With HSE06 hybrid DFT, we obtain for the Vac_Si defect in β-trisilicon tetranitride in #176 (spin magnetic moments of 1 and 0 μB in charge states -1 and -2, respectively) a (-/2-) level relative to the valence band maximum of 1.68 eV and a (-/2-) level's depth below the conduction band minimum of 4.09 eV.